{"compound": "p(2×1)-O/Mo(110) (0.5 ML, threefold hollow)", "system": "surface Mo atom (bonded to O and 10 Mo, and to S of the adsorbate; 1.1 Å below the adsorbate-free surface's top heavy atom) beside intact adsorbed H2S, at a coverage of 0.89/nm²", "method": "PBEsol ΔSCF on r2SCAN+rVV10 geometries", "remark": "at best metastable, as a reacted form is lower", "molybdenum 3d5/2 electron binding energy below the Fermi level after calibration against a single experimental peak [eV]": 228.03, "Mo 3d5/2 relative binding energy (substrate line set to zero) [eV]": 0.13}